Computed values

* TaVMoRu [P4mm], W substituting for Mo, 1 in 8: DFT-r2SCAN substitution energy 0.2 eV
* CaLa₂Zn [Immm], (010) facet, 10.8 Å film: PET-OMat-S (machine-learned potential) surface energy 0.4 J/m²